free-standing (100) slab of polar orthorhombic (Pca21) Hf0.5Zr0.5O2 with 2 cation layers, bulk Ps along c, interleaved Hf and Zr atomic layers, nothing adsorbed, faces named from the direction of Ps as cut by r2SCAN+rVV10 (remark: this method missed its lab check; the film left that phase as it relaxed, and what it became depends on the search) -> bulk-referenced out-of-plane strain between cation planes 1 and 2 (labeled from the face with positive bound polarization charge) 2.3 %
vacuum-separated HfO2 (110) slab containing 8 cation layers and constructed from the monoclinic structure (space group P21/c), HCl adsorbed on both faces, 1 per 38 Å² on each by r2SCAN+rVV10 (remark: not checked against measurements) -> percentage change from bulk in the separation of cation layers 1 and 2 (labelled from the surface inwards, mean of upper and lower faces) -8.0 %, percentage change from bulk in the separation of cation layers 2 and 3 (labelled from the surface inwards, mean of upper and lower faces) 3.4 %, percentage change from bulk in the separation of cation layers 3 and 4 (labelled from the surface inwards, mean of upper and lower faces) -2.0 %, percentage change from bulk in the separation of cation layers 4 and 5 (labelled from the surface inwards, mean of upper and lower faces) 1.3 %
free-standing (101) slab of polar orthorhombic (Pca21) ZrO2 with 12 cation layers, without surface passivation, polar axis along [001], surfaces designated by the film's polarization as cut by r2SCAN+rVV10 (remark: this method missed its lab check; the film left that phase as it relaxed, and what it became depends on the search) -> bulk-referenced out-of-plane strain between cation planes 1 and 2 (labeled from the face with positive bound polarization charge) -18.0 %, bulk-referenced out-of-plane strain between cation planes 2 and 3 (labeled from the face with positive bound polarization charge) 11.9 %, bulk-referenced out-of-plane strain between cation planes 3 and 4 (labeled from the face with positive bound polarization charge) -3.7 %, bulk-referenced out-of-plane strain between cation planes 4 and 5 (labeled from the face with positive bound polarization charge) 0.2 %, bulk-referenced out-of-plane strain between cation planes 5 and 6 (labeled from the face with positive bound polarization charge) -1.2 %, bulk-referenced out-of-plane strain between cation planes 6 and 7 (labeled from the face with positive bound polarization charge) -0.9 %
6-cation-layer unsupported (001) slab of anatase TiO2 (space group I41/amd), biaxially strained by -2%, no adsorbates by r2SCAN+rVV10 (remark: this method missed its lab check) -> percentage change from bulk in the separation of cation layers 1 and 2 (labelled from the surface inwards, mean of upper and lower faces) -2.7 %, percentage change from bulk in the separation of cation layers 2 and 3 (labelled from the surface inwards, mean of upper and lower faces) 0.3 %, percentage change from bulk in the separation of cation layers 3 and 4 (labelled from the surface inwards, mean of upper and lower faces) -0.1 %